Relaxed structures from a DFT study of interstitial V at the 30° Shockley partial in Si (Fd-3m)

They can include metastable forms and reference structures, such as a clean host or a free molecule. Learned potentials proposed many of the starting structures, and made any amorphous part.

The defect in the dipole's cell (Si576V, net moment 5 μB), relaxed in r2SCAN:
577
Lattice="20.5541 -18.8822 0.9265 19.5229 18.8822 -0.7957 0 0 15.3992" pbc="T T T"
Si 11.991 9.032 -0.319
Si 27.567 9.824 -0.267
Si 16.498 5.89 -0.153
Si 25.381 6.672 -0.18
Si 25.362 9.02 -0.187
Si 14.232 9.811 -0.203
Si 14.256 12.179 -0.179
Si 21.016 2.743 -0.052
Si 16.549 3.534 -0.088
Si 23.224 3.533 -0.077
Si 23.171 5.885 -0.129
Si 18.724 6.669 -0.126
Si 18.706 9.026 -0.14
Si 20.93 9.808 -0.136
Si 20.939 12.164 -0.106
Si 23.159 12.949 -0.133
Si 16.5 12.954 -0.115
Si 23.194 15.305 -0.066
Si 16.563 15.313 -0.043
Si 18.804 16.107 -0.018
Si 12.378 -0.411 0.138
Si 14.55 0.39 0.065
Si 21.116 0.39 0.056
Si 12.421 -2.779 0.264
Si 28.093 -6.653 0.401
Si 10.288 -6.035 0.434
Si 10.283 -3.727 0.435
Si 30.329 -3.445 0.439
Si 30.325 -5.832 0.502
Si 8.048 -6.726 0.554
Si 5.878 -2.774 0.67
Si 32.598 -2.715 0.838
Si 5.952 -0.393 0.848
Si 3.787 0.409 0.94
Si 39.552 -0.407 1.066
Si 37.361 0.399 1.119
Si 4.064 2.763 1.162
Si 6.332 3.528 1.242
Si 32.82 -0.374 1.283
Si 6.376 5.892 1.317
Si 33.112 3.608 1.432
Si 33.132 5.947 1.478
Si 8.628 6.638 1.514
Si 30.903 2.87 1.648
Si 28.7 6.717 1.606
Si 28.688 9.055 1.629
Si 10.876 9.843 1.58
Si 9.185 -0.625 1.715
Si 10.949 2.693 1.678
Si 13.135 5.881 1.678
Si 26.504 5.898 1.733
Si 15.356 9.032 1.735
Si 24.253 9.799 1.748
Si 24.348 2.747 1.847
Si 13.172 3.517 1.759
Si 26.547 3.545 1.782
Si 19.841 5.883 1.808
Si 15.366 6.67 1.756
Si 22.058 6.666 1.797
Si 22.037 9.018 1.785
Si 17.589 9.811 1.782
Si 24.254 12.148 1.774
Si 17.606 12.171 1.812
Si 19.836 12.954 1.828
Si 28.817 -0.376 1.936
Si 24.476 0.393 1.932
Si 17.678 2.745 1.859
Si 19.895 3.528 1.863
Si 19.888 15.311 1.901
Si 22.114 16.107 1.883
Si 15.595 -0.399 2.039
Si 22.27 -0.397 1.971
Si 11.245 0.367 2.035
Si 17.8 0.393 2
Si 17.965 -16.114 2.094
Si 20.19 -15.318 2.077
Si 20.24 -12.96 2.149
Si 20.176 -3.533 2.109
Si 26.836 -3.498 2.104
Si 15.723 -2.753 2.126
Si 22.392 -2.749 2.112
Si 15.821 -12.157 2.203
Si 22.47 -12.177 2.166
Si 15.822 -9.808 2.228
Si 22.488 -9.816 2.194
Si 18.038 -9.025 2.19
Si 24.722 -9.037 2.241
Si 18.015 -6.672 2.177
Si 24.708 -6.67 2.224
Si 13.57 -5.905 2.241
Si 20.232 -5.888 2.166
Si 13.526 -3.552 2.19
Si 11.387 -9.065 2.347
Si 26.937 -5.891 2.29
Si 9.169 -2.885 2.326
Si 29.12 -2.696 2.277
Si 30.885 0.608 2.257
Si 29.209 -9.864 2.387
Si 11.375 -6.727 2.369
Si 31.445 -6.652 2.461
Si 6.942 -5.957 2.498
Si 6.961 -3.618 2.545
Si 33.699 -5.904 2.666
Si 33.757 -3.541 2.734
Si 7.256 0.365 2.696
Si 36.023 -2.772 2.817
Si 2.716 -0.406 2.859
Si 0.525 0.398 2.911
Si 36.292 -0.416 3.038
Si 34.128 0.388 3.127
Si 7.477 2.705 3.15
Si 34.2 2.768 3.306
Si 32.027 6.717 3.422
Si 9.748 3.431 3.535
Si 29.793 3.716 3.54
Si 9.754 5.822 3.476
Si 29.788 6.024 3.541
Si 11.993 9.03 3.531
Si 11.988 6.65 3.577
Si 14.231 9.815 3.649
Si 27.582 9.81 3.582
Si 14.316 2.737 3.726
Si 27.652 2.773 3.709
Si 16.493 5.885 3.697
Si 23.181 5.884 3.719
Si 18.719 6.667 3.724
Si 25.392 6.674 3.668
Si 18.705 9.024 3.709
Si 25.368 9.024 3.662
Si 20.929 9.809 3.713
Si 14.254 12.184 3.676
Si 20.945 12.166 3.742
Si 16.496 12.956 3.742
Si 23.167 12.951 3.715
Si 27.696 0.407 3.834
Si 21.025 2.744 3.796
Si 16.542 3.527 3.764
Si 23.233 3.53 3.77
Si 16.553 15.315 3.82
Si 23.215 15.309 3.779
Si 18.791 16.107 3.841
Si 18.954 -0.394 3.915
Si 25.53 -0.402 3.901
Si 14.437 0.387 3.946
Si 21.158 0.391 3.893
Si 21.274 -16.116 3.995
Si 16.884 -15.312 4.043
Si 23.516 -15.325 4.02
Si 16.847 -3.538 4.05
Si 19.054 -2.748 4.023
Si 12.225 -0.429 4.045
Si 16.918 -12.956 4.109
Si 23.572 -12.967 4.094
Si 19.137 -12.17 4.083
Si 19.146 -9.814 4.112
Si 21.37 -9.032 4.116
Si 21.348 -6.676 4.1
Si 16.903 -5.891 4.103
Si 23.573 -5.896 4.129
Si 23.528 -3.544 4.056
Si 12.414 -2.775 4.121
Si 25.743 -2.746 4.093
Si 25.814 -12.199 4.161
Si 12.509 -9.834 4.242
Si 25.83 -9.834 4.181
Si 14.713 -9.028 4.162
Si 14.693 -6.679 4.154
V 28.102 -4.272 4.161
Si 28.086 -9.113 4.301
Si 28.096 -6.775 4.251
Si 10.244 -5.915 4.291
Si 10.224 -3.554 4.298
Si 30.461 -3.394 4.254
Si 8.045 -6.726 4.405
Si 30.341 -5.832 4.35
Si 5.918 -2.792 4.512
Si 6.131 -0.431 4.635
Si 32.699 -2.72 4.681
Si 3.924 0.391 4.744
Si 30.936 0.608 4.708
Si 32.996 -0.385 5.034
Si 39.493 -0.406 4.957
Si 37.301 0.399 5.022
Si 4.082 2.755 5.001
Si 6.346 3.516 5.077
Si 6.385 5.883 5.161
Si 33.134 3.613 5.253
Si 33.14 5.95 5.323
Si 30.934 2.861 5.369
Si 8.634 6.632 5.368
Si 10.876 9.845 5.427
Si 10.921 2.679 5.544
Si 13.126 5.87 5.532
Si 28.696 6.721 5.504
Si 28.688 9.058 5.503
Si 13.157 3.502 5.614
Si 26.541 3.547 5.634
Si 26.499 5.899 5.591
Si 15.36 6.662 5.607
Si 22.06 6.665 5.642
Si 15.355 9.025 5.584
Si 22.036 9.018 5.633
Si 17.589 9.806 5.631
Si 24.252 9.797 5.597
Si 24.249 12.146 5.628
Si 28.987 -0.359 5.681
Si 17.682 2.747 5.705
Si 24.344 2.744 5.702
Si 19.898 3.529 5.71
Si 19.843 5.883 5.654
Si 17.612 12.166 5.66
Si 19.841 12.953 5.675
Si 19.897 15.31 5.745
Si 22.125 16.107 5.724
Si 15.63 -0.4 5.843
Si 22.244 -0.4 5.85
Si 17.826 0.394 5.82
Si 24.441 0.389 5.822
Si 20.183 -15.317 5.935
Si 17.954 -16.114 5.954
Si 20.236 -12.959 6.002
Si 15.827 -12.154 6.048
Si 22.466 -12.172 6.019
Si 22.488 -9.812 6.045
Si 18.039 -9.024 6.042
Si 18.013 -6.671 6.031
Si 20.23 -5.889 6.019
Si 13.532 -3.556 6.038
Si 20.174 -3.535 5.96
Si 15.729 -2.753 5.966
Si 22.39 -2.751 5.961
Si 11.088 0.348 5.985
Si 15.823 -9.805 6.078
Si 24.723 -9.032 6.095
Si 24.718 -6.665 6.062
Si 13.575 -5.908 6.083
Si 26.952 -5.88 6.145
Si 26.868 -3.47 6.147
Si 29.167 -2.683 6.126
Si 11.388 -9.068 6.172
Si 11.379 -6.731 6.17
Si 29.211 -9.87 6.264
Si 31.442 -6.651 6.318
Si 9.143 -2.874 6.304
Si 6.936 -5.96 6.353
Si 6.943 -3.623 6.424
Si 33.693 -5.9 6.522
Si 33.759 -3.535 6.627
Si 36.013 -2.762 6.686
Si 2.778 -0.405 6.656
Si 0.586 0.399 6.722
Si 7.09 0.393 6.65
Si 36.157 -0.397 6.936
Si 9.141 -0.622 6.96
Si 33.952 0.429 7.049
Si 7.448 2.722 7.022
Si 34.161 2.79 7.167
Si 9.748 5.823 7.334
Si 32.03 6.717 7.27
Si 9.733 3.437 7.394
Si 29.852 3.543 7.375
Si 29.831 5.905 7.383
Si 11.983 6.65 7.427
Si 11.992 9.031 7.379
Si 27.567 9.824 7.432
Si 16.498 5.89 7.546
Si 25.381 6.671 7.52
Si 25.362 9.02 7.512
Si 14.233 9.81 7.497
Si 14.26 12.177 7.521
Si 27.852 0.417 7.626
Si 14.329 2.737 7.572
Si 21.017 2.743 7.648
Si 27.661 2.764 7.551
Si 16.548 3.533 7.611
Si 23.225 3.531 7.62
Si 23.171 5.884 7.569
Si 18.724 6.669 7.573
Si 18.706 9.026 7.56
Si 20.93 9.808 7.563
Si 20.939 12.164 7.594
Si 23.159 12.949 7.567
Si 16.502 12.953 7.585
Si 23.194 15.305 7.634
Si 25.631 -0.375 7.729
Si 16.57 15.312 7.666
Si 18.809 16.107 7.687
Si 21.289 -16.114 7.839
Si 12.378 -0.412 7.838
Si 18.912 -0.396 7.777
Si 14.549 0.39 7.764
Si 21.116 0.389 7.755
Si 16.864 -15.314 7.899
Si 23.529 -15.323 7.861
Si 23.581 -12.963 7.938
Si 19.132 -12.171 7.935
Si 21.356 -6.673 7.949
Si 16.838 -3.536 7.901
Si 23.51 -3.536 7.912
Si 19.046 -2.749 7.873
Si 16.91 -12.957 7.962
Si 25.824 -12.194 8.005
Si 19.146 -9.814 7.962
Si 25.846 -9.824 8.029
Si 14.707 -9.033 8.013
Si 21.37 -9.03 7.967
Si 14.682 -6.683 8.006
Si 16.892 -5.89 7.955
Si 23.584 -5.893 7.976
Si 12.42 -2.779 7.963
Si 25.719 -2.717 8.005
Si 12.493 -9.819 8.092
Si 28.083 -9.04 8.146
Si 28.096 -6.657 8.095
Si 10.288 -6.035 8.133
Si 10.283 -3.727 8.134
Si 30.333 -3.448 8.133
Si 30.327 -5.835 8.205
Si 8.048 -6.727 8.253
Si 5.878 -2.774 8.37
Si 32.603 -2.714 8.532
Si 5.952 -0.393 8.548
Si 3.787 0.41 8.64
Si 39.553 -0.406 8.768
Si 37.363 0.4 8.821
Si 4.064 2.765 8.862
Si 6.332 3.53 8.942
Si 32.822 -0.373 8.982
Si 6.377 5.895 9.018
Si 33.115 3.611 9.133
Si 33.133 5.949 9.178
Si 8.626 6.648 9.216
Si 30.906 2.876 9.348
Si 28.7 6.717 9.305
Si 28.688 9.055 9.328
Si 10.876 9.842 9.277
Si 9.185 -0.625 9.415
Si 10.95 2.692 9.38
Si 13.135 5.881 9.378
Si 26.504 5.898 9.432
Si 15.357 9.031 9.436
Si 24.253 9.8 9.447
Si 24.346 2.754 9.547
Si 13.172 3.517 9.459
Si 26.547 3.544 9.481
Si 19.841 5.883 9.506
Si 15.366 6.669 9.456
Si 22.058 6.667 9.495
Si 22.037 9.019 9.484
Si 17.589 9.811 9.482
Si 24.254 12.148 9.473
Si 17.607 12.17 9.513
Si 19.837 12.954 9.529
Si 28.829 -0.375 9.638
Si 24.471 0.402 9.636
Si 17.677 2.745 9.558
Si 19.894 3.529 9.562
Si 19.891 15.311 9.604
Si 22.116 16.107 9.584
Si 15.594 -0.399 9.738
Si 22.268 -0.396 9.672
Si 11.246 0.366 9.736
Si 17.799 0.393 9.698
Si 17.965 -16.113 9.796
Si 20.191 -15.318 9.778
Si 20.24 -12.961 9.849
Si 20.168 -3.534 9.81
Si 15.721 -2.753 9.823
Si 22.382 -2.749 9.817
Si 15.822 -12.156 9.903
Si 22.47 -12.177 9.866
Si 15.822 -9.807 9.927
Si 22.486 -9.818 9.894
Si 18.038 -9.025 9.89
Si 24.719 -9.039 9.942
Si 18.015 -6.672 9.876
Si 24.708 -6.676 9.919
Si 13.57 -5.906 9.94
Si 20.232 -5.889 9.866
Si 13.524 -3.553 9.888
Si 26.906 -3.527 9.927
Si 11.387 -9.065 10.046
Si 26.939 -5.89 9.994
Si 9.169 -2.884 10.025
Si 29.128 -2.7 9.989
Si 30.89 0.616 9.96
Si 29.201 -9.85 10.1
Si 11.375 -6.727 10.069
Si 31.452 -6.657 10.164
Si 6.942 -5.957 10.198
Si 6.961 -3.618 10.245
Si 33.701 -5.903 10.362
Si 33.746 -3.539 10.441
Si 7.256 0.366 10.396
Si 36.015 -2.772 10.519
Si 2.717 -0.406 10.559
Si 0.527 0.4 10.612
Si 36.29 -0.417 10.738
Si 34.125 0.384 10.831
Si 7.477 2.706 10.85
Si 34.199 2.766 11.007
Si 32.027 6.718 11.122
Si 9.747 3.433 11.234
Si 29.791 3.718 11.239
Si 9.752 5.826 11.175
Si 29.787 6.026 11.241
Si 11.992 9.032 11.231
Si 11.987 6.65 11.276
Si 14.23 9.816 11.349
Si 27.582 9.81 11.282
Si 14.316 2.737 11.425
Si 27.651 2.772 11.408
Si 16.493 5.885 11.397
Si 23.179 5.89 11.417
Si 18.72 6.667 11.424
Si 25.392 6.676 11.366
Si 18.705 9.024 11.409
Si 25.368 9.025 11.361
Si 20.93 9.808 11.413
Si 14.252 12.185 11.376
Si 20.945 12.165 11.442
Si 16.495 12.956 11.441
Si 23.168 12.951 11.415
Si 27.694 0.405 11.533
Si 21.023 2.747 11.495
Si 16.542 3.527 11.463
Si 23.229 3.538 11.468
Si 16.548 15.316 11.52
Si 23.217 15.309 11.479
Si 18.789 16.108 11.54
Si 18.951 -0.393 11.614
Si 25.521 -0.392 11.604
Si 14.437 0.387 11.646
Si 21.155 0.394 11.592
Si 21.276 -16.114 11.696
Si 16.883 -15.313 11.744
Si 23.518 -15.32 11.72
Si 16.841 -3.538 11.748
Si 19.045 -2.748 11.721
Si 12.226 -0.43 11.745
Si 16.917 -12.957 11.809
Si 23.575 -12.961 11.794
Si 19.137 -12.171 11.783
Si 19.145 -9.814 11.812
Si 21.369 -9.032 11.816
Si 21.349 -6.675 11.8
Si 16.902 -5.891 11.802
Si 23.574 -5.896 11.828
Si 23.518 -3.54 11.759
Si 12.415 -2.776 11.821
Si 25.736 -2.74 11.801
Si 25.818 -12.186 11.86
Si 12.508 -9.833 11.942
Si 25.843 -9.818 11.881
Si 14.713 -9.028 11.862
Si 14.692 -6.68 11.853
Si 28.091 -6.658 11.948
Si 28.083 -9.038 11.998
Si 10.244 -5.915 11.99
Si 30.329 -5.837 12.048
Si 10.224 -3.554 11.998
Si 30.343 -3.448 11.982
Si 8.046 -6.726 12.105
Si 5.92 -2.792 12.212
Si 6.132 -0.43 12.335
Si 32.628 -2.733 12.362
Si 3.925 0.392 12.444
Si 30.933 0.612 12.415
Si 32.984 -0.402 12.728
Si 39.492 -0.406 12.657
Si 37.299 0.397 12.723
Si 4.083 2.756 12.701
Si 6.346 3.52 12.775
Si 6.385 5.889 12.859
Si 33.132 3.613 12.953
Si 33.139 5.951 13.023
Si 30.931 2.865 13.07
Si 8.63 6.648 13.062
Si 10.874 9.845 13.128
Si 10.922 2.679 13.242
Si 13.126 5.87 13.231
Si 28.696 6.722 13.204
Si 28.687 9.059 13.203
Si 13.157 3.502 13.313
Si 26.539 3.55 13.332
Si 26.498 5.902 13.29
Si 15.36 6.662 13.306
Si 22.06 6.667 13.343
Si 15.354 9.025 13.283
Si 22.036 9.018 13.334
Si 17.588 9.806 13.331
Si 24.252 9.797 13.297
Si 24.25 12.146 13.328
Si 28.982 -0.355 13.385
Si 17.682 2.747 13.405
Si 24.338 2.756 13.399
Si 19.898 3.53 13.41
Si 19.843 5.884 13.354
Si 17.61 12.165 13.359
Si 19.84 12.952 13.375
Si 19.897 15.31 13.442
Si 22.124 16.108 13.422
Si 15.63 -0.399 13.543
Si 22.24 -0.396 13.547
Si 17.825 0.394 13.521
Si 24.433 0.406 13.517
Si 20.182 -15.317 13.635
Si 17.954 -16.115 13.654
Si 20.235 -12.96 13.702
Si 15.826 -12.154 13.748
Si 22.465 -12.172 13.719
Si 22.487 -9.813 13.745
Si 18.038 -9.024 13.742
Si 18.012 -6.672 13.731
Si 20.229 -5.89 13.718
Si 13.532 -3.556 13.739
Si 20.162 -3.535 13.656
Si 26.916 -3.51 13.747
Si 15.727 -2.753 13.667
Si 22.372 -2.749 13.655
Si 11.089 0.347 13.684
Si 15.823 -9.806 13.778
Si 24.72 -9.032 13.793
Si 24.713 -6.668 13.767
Si 13.575 -5.909 13.783
Si 26.946 -5.876 13.844
Si 29.149 -2.685 13.829
Si 29.201 -9.851 13.95
Si 11.387 -9.067 13.872
Si 11.379 -6.731 13.87
Si 31.445 -6.654 14.015
Si 9.143 -2.874 14.004
Si 6.936 -5.96 14.053
Si 6.944 -3.623 14.124
Si 33.691 -5.896 14.221
Si 33.729 -3.527 14.308
Si 7.09 0.393 14.349
Si 35.993 -2.764 14.379
Si 2.778 -0.405 14.355
Si 0.586 0.399 14.421
Si 36.152 -0.4 14.634
Si 9.141 -0.622 14.659
Si 33.944 0.421 14.743
Si 7.448 2.723 14.719
Si 34.157 2.783 14.865
Si 9.747 5.826 15.026
Si 32.029 6.717 14.97
Si 9.733 3.439 15.089
Si 29.849 3.545 15.075
Si 29.83 5.906 15.083
Si 11.983 6.652 15.127
Si 27.657 2.768 15.25
Si 27.844 0.424 15.324
Si 14.33 2.737 15.271
Si 25.625 -0.37 15.412
Si 21.29 -16.114 15.538
Si 18.912 -0.396 15.477
Si 16.86 -15.317 15.598
Si 23.53 -15.323 15.56
Si 23.582 -12.963 15.637
Si 19.131 -12.173 15.635
Si 21.354 -6.673 15.649
Si 16.838 -3.536 15.602
Si 23.502 -3.536 15.595
Si 19.045 -2.749 15.575
Si 25.709 -2.72 15.588
Si 16.908 -12.959 15.661
Si 25.824 -12.192 15.704
Si 19.145 -9.815 15.662
Si 25.846 -9.823 15.728
Si 14.707 -9.032 15.713
Si 21.37 -9.031 15.666
Si 14.682 -6.683 15.706
Si 16.892 -5.89 15.654
Si 23.581 -5.891 15.676
Si 12.493 -9.819 15.792
Si 28.083 -9.037 15.847
